DFT results

At the DFT-r2SCAN level, Zr4HfTaMo2C8 (C2/m) (-2% biaxial strain in the (001) plane) shows an a-axis lattice constant of 10.97 Å, a unit cell dimension b of 6.326 Å, a length of lattice vector c of 6.483 Å, a mass density of 9.053 g/cm³, a mean nearest-neighbor separation of 2.240 Å and a distance from zirconium to the closest atom in its first coordination shell of 2.281 Å.
At the DFT-r2SCAN level, GaHgAg6 (P4/mmm, #123) (remark: doubtful: the k-mesh, or the interpolation on it, may be too coarse) shows an a-axis lattice constant of 4.118 Å and a length of lattice vector c of 8.314 Å.